Computed values

Within PBEsol (partly with r²SCAN force constants) + T-matrix and Boltzmann transport, Sr on a lattice site in Si (charge +1, 1 unpaired electron, Sr relaxed off the site, no free-carrier scattering, 1e20 defects/cm³) (remark: the same calculation in r2SCAN missed its lab check on dopants that give free carriers; leaves out scattering by the defect's spin or reorientation; rough, as its spin state depends on the k-points; rough, as an atom is too loosely held to be harmonic; rough, as it relaxed to another structure than r2SCAN's; that move may be an artifact of one k-point; sensitive to a small gap between the defect's levels) is found to have a mean inverse phonon lifetime at 1 THz from the defect mass difference alone of 0.17 ns⁻¹, a mean inverse phonon lifetime at 1.5 THz from the defect mass difference alone of 1.1 ns⁻¹, a mean inverse phonon lifetime at 2 THz from the defect mass difference alone of 5.8 ns⁻¹, a mean inverse phonon lifetime at 3 THz from the defect mass difference alone of 140 ns⁻¹, a mean inverse phonon lifetime at 4 THz from the defect mass difference alone of 54 ns⁻¹ and a mean inverse phonon lifetime at 6 THz from the defect mass difference alone of 40 ns⁻¹.
Within r2SCAN, a Ga atom (bonded to 4 O; 3.40 Å from the defect) at an O vacancy holding one H (charge +1; as H on metal; the missing O was bonded to 2 Ga and 1 Zn; nearest metals Zn at 1.7 Å, Ga at 1.8 Å, Ga at 3.1 Å, Ga at 3.3 Å and Ga at 3.3 Å) in amorphous Ga-Zn-O with Ga:Zn = 2:1 (remark: not checked against measurements; a learned potential made the glass; without the cell's charged background, about 0.2 eV higher per unit of positive charge; with the core hole its sign may differ) is found to have an initial-state contribution to the Ga 1s binding energy shift from the average over Ga atoms in the defect-free film of 0.36 eV and a change in the atom's initial-state Ga 1s binding energy on introducing the defect of -0.04 eV.
Within rev-vdW-DF2//r²SCAN+rVV10, the reaction O-H* + O-ZrCl3* → (O)2ZrCl2* + HCl (later ligand exchange; following O-H* + ZrCl4 → O-ZrCl3* + HCl; the grafted Zr is bonded to one O and two OH of the surface) on hydroxylated (0001) surface of α-Al2O3 with a bridging OH density of 15.3 nm⁻² (1.37 nm² cell) (remark: not checked against measurements) is found to have a reaction energy to the separated products at the best site found of 1.45 eV.
Within PBEsol (partly with r²SCAN force constants) + T-matrix and Boltzmann transport, Pd on Si's site in 4H-SiC (P63mc) (4H polytype, hexagonal (h) Si site, charge +2, no free-carrier scattering, 1e20 defects/cm³, averaged over directions) (remark: the same calculation in r2SCAN missed its lab check on dopants that give free carriers; the defect's scattering is probably a little low; from a small supercell, whose images affect the defect strongly) is found to have a κ_L (300 K, defect IFC perturbation only) of 252 W m-1 K-1.
Al on Si's site next to interstitial H in ZrSiO4 (I41/amd) (charge -1, spin 1/2, about C1 symmetry) was studied in DD-PBE0 on HSE06 geometries (remark: this charge is never the stable one), where its spin population summed over all Al atoms equals 0.00 electrons, its spin population summed over all H atoms equals 0.02 electrons, its spin population summed over all O atoms equals 0.21 electrons, its spin population summed over all Si atoms equals 0.02 electrons and its spin population summed over all Zr atoms equals 0.75 electrons.
SiH3 on Ru(0001) with 1.3 hfac nm⁻² preadsorbed (1.59 nm² cell, hfac: hexafluoroacetylacetonate) was studied in RPBE//rev-vdW-DF2 (remark: the same calculation in rev-vdW-DF2 missed its lab check on clean surfaces; the clean surface's cell may differ in width), where its ΔE_ads relative to the clean surface (positive = weaker adsorption) equals 0.03 eV.
An O atom (neighbours Ga at 2.01 Å (which has 5 O), In at 2.11 Å (5 O), In at 2.17 Å (6 O); 2.05 Å from the defect) at an O vacancy (charge +2; the missing O was bonded to 3 In and 1 Ga; nearest metals In at 2.0 Å, In at 2.2 Å, Ga at 2.8 Å, In at 2.8 Å and In at 3.5 Å) in amorphous phase of InGaZnO4 (270 K/ps quench) was studied in LAK with a full core hole on r²SCAN geometries (remark: such values missed their lab check; a learned potential made the glass; the structure isn't a minimum in HSE06; includes a lasting rearrangement of the glass), where its O K-edge absorption onset shift relative to the same atom without the defect equals -0.71 eV and its shift of the intensity-weighted mean energy of the O K-edge absorption vs. the same atom with the defect absent equals -0.18 eV.
Within r²SCAN on HSE06 geometries, the Si–N complex (Si_Al–N_i) in AlN (charge +1, spin 1/2, about Cs symmetry) is found to have a spin population summed over all Al atoms of 0.05 electrons, a spin population summed over all N atoms of 0.94 electrons and a spin population summed over all Si atoms of 0.01 electrons.
One HCl molecule in vitreous TiSi2O6 (at one cell's lowest site, centred 3.12 Å from the nearest atom of the undisturbed glass, closest contact H to O 2.18 Å) was studied in rev-vdW-DF2 on r²SCAN+rVV10 geometries (remark: not checked against measurements; a learned potential made the glass; bonds of the glass change; for the intact gas, which may also react with the glass; counted from a lower form of the glass), where its energy of solution from the gas phase (negative if energetically favourable) equals -0.37 eV.
Within B2GP-PLYP-D3(BJ)//ωB97X-D3(BJ), the gas-phase ion-pair formation e⁻ + V(NtBu)I3 → VI3⁻ + NtBu⁺ (rearranged) + e⁻ (remark: not checked against measurements; the double hybrid and the other functionals disagree) is found to have a 0 K thermochemical limit for the reaction of 8.47 eV.
Mn replacing Zr in ordered Hf0.5Zr0.5O2 (P21) (an ordered alloy) was studied in DD-RSH-CAM, where its nearest-neighbour Mn–O distance, charge state -2 equals 2.10 angstrom, its Mn off-site displacement, q = -2 equals 0.10 angstrom, its nearest-neighbour Mn–O distance, charge state -3 equals 2.09 angstrom and its Mn off-site displacement, q = -3 equals 0.11 angstrom.
An O atom (of a hydroxyl; neighbours Ga at 1.89 Å (which has 4 O), Ga at 2.00 Å (4 O); H at 1.035 Å; 1.03 Å from the defect) at an O vacancy holding two H (charge +2; as one H on metal and a hydroxyl; the missing O was bonded to 3 Ga; nearest metals Ga at 1.8 Å, Ga at 1.8 Å, Ga at 2.3 Å, Ga at 2.9 Å and Ga at 3.3 Å) in amorphous-phase Ga2O3 was studied in r2SCAN (remark: such values missed their lab check; a learned potential made the glass), where its C_Q (e²qQ/h) of ¹⁷O equals 5.34 MHz and its η (EFG) equals 0.42.